| Compound | Space group | Theory | Resistivity times mean free path along worst axis [×10⁻¹⁶ Ω m²] |
|---|---|---|---|
| Y2NiC4 | Ibam, No. 72 | r2SCAN | 45.2 |
| Zr3ZnC | Cmmm, No. 65 | r2SCAN | 39.5 |